Calculations on a cobalt interstitial defect (Co_i) in 3C-silicon carbide (space group #216) with r2SCAN with HSE06 band edges (remark: a lower state may be missing; a charge may not be stable) yield a highest stable charge of 3 e.